m-O2Zr, complex formed by Cl replacing O and Sc replacing Zr, charge +1, spin 1/2, on the O site with 3 Zr at a mean 2.09 Å, about C1 symmetry, nucleus: Zr with 7 O at 2.06 to 2.26 Å, 2.26 Å from the atom with the most spin / r2SCAN on HSE06 geometries (remark: this charge is never the stable one; the isotropic part lacks core polarization; in a test radical the isotropic part was over 25% off the all-electron value) / axial hyperfine parameter b of ⁹¹Zr (defined by A∥ = a + 2b) 0.35 MHz